Computed values

Task: estimate the GGA-PBEsol result for a film, in (110) orientation, of BaZn (around 11 angstroms thick, outermost barium swapped out for calcium).
Answer: mean density of states in a window of roughly ±0.2 eV centred on EF 0.727 states/eV per atom

Task: estimate the HSE result for the (100) surface of CaPdNiP2 in I-4m2 (6.0 Å film).
Answer: mean density of states in a window of roughly ±0.2 eV centred on EF 0.277 states/eV per atom

Q: What does LDA give for a (110)-oriented ZrIrNiAl surface in F-43m (slab thickness = 6.6 Å)?
A: The mean density of states in a window of roughly ±0.2 eV centred on EF is 0.581 states/eV per atom.

Q: What does r²SCAN give for a (110)-oriented Au5Zn4Al surface in P4/mmm (slab thickness = 6.7 Å) (remark: doubtful)?
A: The mean density of states in a window of roughly ±0.2 eV centred on EF is 0.278 states/eV per atom.